First-principles data

Crystal & Space group & Case & Method & Result \\
\hline
Ir$_{6}$HfSi$_{4}$ & #187 & - & r2SCAN+SOC & density of states within about 0.4 eV of the Fermi level 0.367 states/eV per atom \\
VCrPd14 & P4/mmm & neutral Pd vacancy (site 5 of 5), 32-atom cell & HSE12s & density of states within about 0.4 eV of the Fermi level 0.496 states/eV per atom; spin polarisation near the Fermi level 45.29 %; largest spin moment on one atom 3.678 μB \\